First-principles data

Formula & System & Method & Remark & Final-state partial charge on O from Bader analysis, including the charge of the core hole [e] & Bader electrons gained by the adsorbate upon core-hole creation (overestimates the charge transfer) \\
\hline
Si(100)-p(2×2) (clean, buckled dimers) & O atom (bonded to C) of intact adsorbed CO2, adsorption density 0.85 nm⁻² & r²SCAN on r²SCAN+rVV10 geometries & less sure, as electrons probably drifted into a level that the hole pulls down & -0.67 & 0.45 \\